Calculated properties

Li$_4$WO$_5$ in No. 2, Cl at the O position (Cl$_\text{O}$), 2i position, fractional coordinates 0.28, 0.01, 0.25 / r2SCAN with HSE06 band edges (remark: further charges may be stable) / zero-phonon line for hole capture in charge state 0 3.91 eV / Franck–Condon relaxation energy on hole trapping by the 0 charge state 1.23 eV / mean energy of the phonons coupled to hole capture by a centre of charge 0 70 meV / HR factor S, lower limit (h⁺ capture, charge state 0) 17.5 / classical nonradiative hole-trapping barrier (defect charge 0 before capture) 1.47 eV / emission peak energy for radiative hole capture in charge state 0 2.69 eV